According to r²SCAN+rVV10, SeTcTe [F$\bar{4}$3m, #216] has a mass density of 7.56 g/cm3, a formation energy with respect to competing phases of -42 meV/atom and an E$_{coh}$ per atom of 4.44 eV atom⁻¹.